First-principles data

rutile-type RuO₂(100) slab, 6.7 Å film by DFT (PBEsol) -> density of states within about 0.2 eV of the Fermi level 0.691 states/eV per atom
TaNbWS₆ (space group Cm) by optB88-vdW (remark: doubtful) -> density of states within about 0.2 eV of the Fermi level 0.248 states/eV per atom
HfN(101̄0) slab (space group P6₃/mmc), 8.2 Å film by DFT (PBEsol) -> density of states within about 0.2 eV of the Fermi level 0.357 states/eV per atom
PtNiGeSi(010) slab (space group P2₁/m), 5.3 Å film by DFT (r2SCAN) (remark: doubtful: the cell's symmetry or starting geometry may have kept it from a lower structure) -> density of states within about 0.2 eV of the Fermi level 0.557 states/eV per atom
Ni2Si (space group Pnma), (100) surface, 5.0 Å film by DFT (r2SCAN) -> density of states within about 0.2 eV of the Fermi level 0.699 states/eV per atom
Pd₃Ag (space group I4/mmm) by DFT (PBEsol) -> density of states within about 0.2 eV of the Fermi level 1.291 states/eV per atom, mean Fermi velocity 2.538 10⁵ m/s
face-centered cubic Ru by optB86b-vdW -> density of states within about 0.2 eV of the Fermi level 1.055 states/eV per atom, mean Fermi velocity 6.963 10⁵ m/s
TaSi₃C₄ (space group P3m1) by DFT (PBEsol) -> density of states within about 0.2 eV of the Fermi level 0.355 states/eV per atom